First-principles data

substitutional Al on an In site near the amorphous HfO2/amorphous In2O3 interface, a-In2O3 side of interface 1, d = 3.0 Å by TASK (remark: one site in one model; shallow levels aren't counted) -> lowest-formation-energy charge state with the Fermi level at the valence band edge of amorphous In2O3 2 e, equilibrium charge state at EF = EC in a-In2O3 0.00 e